Calculated properties

Q: What does HSE06 (partly with r2SCAN force constants) + T-matrix and Boltzmann transport give for a vanadium-for-Si substitution in 4H-SiC (4H structure, k site of the Si sublattice, defect charge +1, 1e20 defects per cm³, phonon-carrier scattering excluded, isotropic average) (remark: the same calculation in r2SCAN missed its lab check on dopants that give free carriers; the defect's scattering is probably a little low; from a small supercell, whose images affect the defect strongly)?
A: The suppression of the phonon thermal conductivity at 300 K is 43 % and the additional thermal resistivity at 300 K is 1.6 m K/kW.